DFT-r2SCAN gives a free-standing 1.9 nm thick (110) film of RuAl in Pm-3m (9 atomic layers, with 7.9 N atoms/nm² adsorbed in an ordered layer on the top face, 300 K, current along [001], by projection on atomic spheres) a proportion of the total ballistic conductance G_bal on the Al and Ru atoms of plane 6 from the top of 11.2 %, a proportion of the total ballistic conductance G_bal on the Al and Ru atoms of plane 7 from the top of 10.5 %, a proportion of the total ballistic conductance G_bal on the Al and Ru atoms of plane 8 from the top of 11.6 % and a proportion of the total ballistic conductance G_bal on the Al and Ru atoms of plane 9 from the top of 13.6 %.
PBEsol ΔSCF on r²SCAN geometries gives substitutional Cd in diamond cubic Si in Fd-3m, #227 (charge -2, atom: Si with 3 Si at 2.32 Å and 1 Cd at 2.48 Å, 2.5 Å from the defect) (remark: such values missed their lab check; one k-point can split like atoms by about 0.3 eV; the frozen core may make Si's shifts 10 to 20% too large) a Si 2p core-electron binding energy shift (ΔCEBE) relative to the pristine lattice of -1.24 eV.
r²SCAN-D4//ωB97X-D3(BJ) gives the gas-phase electron-impact dissociative ionization e + SiH2I2 → SiH2I⁺ + I + 2e (remark: not checked against measurements) an Eth (thermochemical, 0 K) of 10.76 eV.
CCSD(T)//ωB97X-D3(BJ) gives the gas-phase dissociative electron attachment e⁻ + InMeI2 → InMeI + I⁻ (remark: not checked against measurements) an Eth (thermochemical, 0 K) of -0.14 eV.
r²SCAN-D4//ωB97X-D3(BJ) predicts that the gas-phase dissociative electron attachment e⁻ + Rh(NMe2)2 → Rh(NMe2)⁻ + NMe2 (remark: not checked against measurements) has an Eth (thermochemical, 0 K) of 1.97 eV.
transition-state theory on optB88-vdW//r²SCAN+rVV10 (no better than guessing on published processes) gives the initial uptake of (cyclopentadienyl)tris(dimethylamido)hafnium after the inhibitor butanoic acid (100 Pa; a full layer wherever it stays) on clean Ru(0001) vs. amorphous HfO2 with 6.7 OH/nm² (precursor partial pressure 10 Pa) (remark: r2SCAN+rVV10 missed its lab check on sticking probabilities; first steps on ideal surfaces, not a film's selectivity; one patch of a glass that a learned potential made; this approach missed its lab check on selectivity; uptake on HfO2 may be too low; uptake on Ru(0001) is rough) a log10 uptake rate on Ru(0001) minus log10 uptake rate on HfO2 at 150 °C of -21.7.
ωB97M-V without VV10//ωB97X-D3(BJ) predicts that gaseous AlMe(PH3) (name: methyl(phosphine)aluminium) (remark: not checked against measurements) has an orientationally averaged static electronic polarizability of 14.2 Å^3.
r²SCAN+rVV10 predicts that Hf0.5Zr0.5O2 in the tetragonal P42/nmc structure with Mg replacing 3.12% of the cations, charge-balanced by vacancies on 1.56% of the O sites (lattice-matched to the polar phase's (111) plane under 0% biaxial strain, own minimum-energy orientation, cation disorder from a single Zr16Hf15MgO63 SQS) has an ECN of O of 3.3 and a mean bond length around O of 2.143 Å.
ωB97X-D3(BJ) gives the reactant complex of the gas-phase ligand exchange MoOCl3 + SiH3N(CH3)2 → MoO(N(CH3)2)Cl2 + SiH3Cl (doublet) a ΔS(298 K, 1 bar) relative to separated reactants of -212.5 J/(mol K), a sum of Hirshfeld charges on the atoms of the first reactant of -0.19 e and an integrated spin density on the atoms of reactant 1 of 0.98.
DFT-r2SCAN gives interstitial H at the coincidence interface of Si-terminated CoSi2(111) with bcc Ta(110) (one solute per 1.22 nm² of interface, lattice-matched at 5:8 surface cells with a 24.7° twist, mismatch strain of 0.5% and -1.5% taken up by Ta) (remark: not checked against measurements; an idealized interface, with no sites tried inside the Ta; the conductor would break within itself first) a free-surface segregation energy from an interstitial site in bulk CoSi2 (negative if bound), solute on the CoSi2 fracture surface of -1.45 eV.
harmonic transition-state theory on r²SCAN+rVV10//rev-vdW-DF2 gives the reaction CH3I* → CH3* + I* on Si-terminated Mo3Si(110) (remark: the same calculation in rev-vdW-DF2 missed its lab check on barriers) a log10 k_fwd (s⁻¹) at 200 °C of 3.9, a log10 k_fwd (s⁻¹) at 300 °C of 5.4, a log10 k_fwd (s⁻¹) at 400 °C of 6.5, a base-10 logarithm of the per-site reverse rate constant in s⁻¹ at 300 °C and unit coverages of -5.6 and a log10 of the reactive sticking coefficient at 300 °C of -3.3.
DFT-r2SCAN predicts that an O atom (bonded to 3 Ga; 3.02 Å from the defect) at an O vacancy holding one H (charge +1; as H on metal; the missing O was bonded to 1 In and 2 Ga; nearest metals Ga at 1.9 Å, Ga at 2.0 Å, In at 2.3 Å, In at 3.3 Å and Ga at 3.5 Å) in amorphous In-Ga oxide (In:Ga = 1:2) (remark: not checked against measurements; a learned potential made the glass; without the cell's charged background, about 0.2 eV higher per unit of positive charge; with the core hole its sign may differ) has an initial-state O 1s core-level shift (CLS) from the mean O binding energy in the defect-free film of 0.33 eV and a defect-induced initial-state shift in the O 1s binding energy of the same atom of 0.06 eV.